Formula  Case  Theory  Remark  Mean Ti polar displacement ⟨ua⟩ [Å]  Average Ti polar off-centering along b [Å]  Average c-axis polar displacement of titanium atoms [Å]
Ruddlesden-Popper Sr3Ti2O7 with 4 Ba for Sr in 2 formula units  lowest arrangement found, stress-free, space group Fmm2, the ideal Ruddlesden-Popper cell's axes a ≤ b  r2SCAN+rVV10  not checked against measurements; functionals disagree on whether it's polar; includes local shifts around the defects  0.055  0.055  0.000